Task: estimate the r²SCAN result for Hf1 N2 Ti2 [#12].
Answer: mean atomic volume 12.2 Å^3/atom

Task: estimate the r²SCAN result for the (001) surface of ZrNiGe2 [P4/nmm].
Answer: work function φ 4.40 eV

Q: What does r2SCAN+rVV10 give for Sc2HfS4 [Cmmm]?
A: The incompressibility is 83 GPa.

Q: What does r2SCANh give for O16 Ti7 Zr1 [#1]?
A: The mean atomic volume is 10.9 Å^3/atom.

Task: estimate the G₀W₀@r2SCAN result for Bi2 O2 Te1 [#139].
Answer: calculated QP gap at the G0W0 level 0.50 eV

Task: estimate the r2SCAN+rVV10 result for Au1 Rh1 [#123] (spin-paired calculation).
Answer: mean atomic volume 15.3 Å^3/atom

Q: What does r²SCAN give for a (111)-oriented Cu1 Pd3 Sc4 surface [#123]?
A: The E_surf is 1.43 J m-2.

Task: estimate the r2SCAN, against HSE06's band edges result for a Mn atom occupying an Al lattice site in Al7 N8 Y1 [#8].
Answer: defect donor level below the conduction band edge 3.10 eV, acceptor level position above E_v 2.29 eV, min(E_T − E_V, E_C − E_T) for the deepest defect level 2.24 eV, peak emission energy E_em of the defect 1.61 eV and classical capture barrier height in the configuration coordinate diagram 0.94 eV

Q: What does r2SCAN+rVV10 give for Cs2 I6 Ta1 [#225]?
A: The max. atomic moment is 0.69 Bohr magnetons, the J_s is 0.03 T and the FM stabilisation energy against the most favourable competing order is 5 meV per magnetic atom.

Q: What does DD-r2SCANH with spin-orbit coupling give for Cd1 Ge1 In2 N4 [#121]?
A: The energy by which the lowest direct gap exceeds the band gap with the DD-r2SCANH functional is 0.00 eV.

Q: What does r2SCAN+rVV10 give for Al16 Pd7 Sc6 [#225] (remark: the magnetic order is undecided)?
A: The magnetization M is 0.12 μB/atom.

Task: estimate the r2SCAN+rVV10 result for a (1̄11)-oriented Ga3 Mo1 N20 O56 surface [#1] (remark: perhaps lowered by a distortion).
Answer: E_surf 0.50 J m-2

Task: estimate the HSE06 result for Ge1 K3 Te3 [#12].
Answer: calculated E_g (direct) 2.07 eV

Task: estimate the HSE06, as a correction to r2SCAN+rVV10 result for a (101̄0)-oriented wurtzite CdTe surface.
Answer: HSE06 ionization potential 5.77 eV and electron affinity (EA) from the HSE06 hybrid functional 4.16 eV
Experimentally, CdTe (F-43m) has an ionisation energy of 5.7 eV and an electron affinity of 4.4 eV (approximate value).

Q: What does r²SCAN give for a (101̄1)-oriented Ce2 Co15 Ga2 surface [#166]?
A: The E_surf is 2.02 J m-2.

Task: estimate the r²SCAN result for a (102)-oriented Cu3 Si1 Te4 surface [#121] (remark: on (102), N next to Si, H to Te).
Answer: r2SCAN activation energy for dissociation of adsorbed NH₃ 1.01 eV, transition-state energy E_TS for dissociative adsorption of NH₃ (r²SCAN) -0.381 eV and NH₃ dissociated-state energy with the fragments next to each other (r2SCAN meta-GGA) -0.69 eV

Task: estimate the r2SCANh result for Hf3 In1 N1 [#63].
Answer: magnetization M 0.00 μB/atom

Task: estimate the the study of a defect (r2SCAN, against HSE06's band edges) result for H in an interstitial position in Bi7 O18 Ta3 [#1].
Answer: energy of formation of the defect with the Fermi energy at the gap centre, in the growth limit that favours it 0.24 eV

Task: estimate the HSE06 result for NaLa(SO4)2 [P-1].
Answer: calculated bandgap 7.44 eV

Task: estimate the HSE06 result for ThNiSn [F-43m].
Answer: calculated E_g (direct) 0.61 eV

Q: What does a search for surface states (r2SCAN+rVV10) give for Cd3 Mg1 Se4 [#215]?
A: The calculated extension of empty surface states into the gap from the conduction band edge is 0.00 eV, the calculated extension of filled surface states into the gap from the valence band edge is 0.08 eV and the calculated total in-gap energy width of surface states is 0.08 eV.

Q: What does r2SCAN+rVV10 give for a (105)-oriented La4 O1 Zn2 surface [#139]?
A: The E_surf is 1.03 J m-2.

Task: estimate the r2SCAN, against HSE06's band edges result for S in an interstitial position in orthorhombic PbZrO₃.
Answer: defect donor level below the conduction band edge 2.28 eV, acceptor level position above E_v 2.07 eV and min(E_T − E_V, E_C − E_T) for the deepest defect level 1.79 eV

Task: estimate the r²SCAN result for C1 Sb1 Ti3 [#63].
Answer: crystal elongation from the Wulff construction 1.25, degree of flatness of the equilibrium particle shape 1.189, relative area of the most exposed facet family in the Wulff construction 41 %, weighted surface energy of the Wulff shape 1.61 J m-2, ΔE_f (5 nm particle) -0.573 eV atom⁻¹ and Wadell sphericity of the Wulff polyhedron 0.91

Task: estimate the r2SCAN+U result for Ba7 O24 U7 [#1] (remark: the magnetic order is undecided).
Answer: magnetization M 0.05 μB/atom

Q: What does r2SCANh give for Fe3 Hg1 O32 P8 Zn8 [#2]?
A: The E_f is -2.10 eV atom⁻¹.

Q: What does r2SCAN+rVV10 give for the (112) surface of Sc4As2O [I4/mmm]?
A: The E_surf is 1.11 J m-2.

Q: What does r²SCAN give for a neutral O vacancy in Ir2 Na1 O6 [#162]?
A: The change in net magnetic moment per vacancy is 0.19 Bohr magnetons.

Task: estimate the RPBE result for a (010)-oriented Al1 Mn5 surface [#65] (remark: relaxed again to a volume 8% smaller than its try's).
Answer: energy of hydrogen adsorption with the revised Perdew–Burke–Ernzerhof (RPBE) functional -0.44 eV, RPBE E_ad(NH) -0.81 eV and H adsorption energy minus NH adsorption energy (RPBE) 0.37 eV

Task: estimate the r2SCANh result for PbSi53 [F-43m].
Answer: mean atomic volume 20.4 Å^3/atom

Q: What does HSE06 give for AgPS [Pnma]?
A: The calculated E_g (direct) is 1.05 eV and the calculated band-gap energy (incl. SOC) is 0.88 eV.

Task: estimate the r²SCAN result for Fe1 Ir5 [#65].
Answer: max. atomic moment 3.19 Bohr magnetons, J_s 0.00 T, abs(P(E_F)) 0.00 % and FM stabilisation energy against the most favourable competing order -102 meV per magnetic atom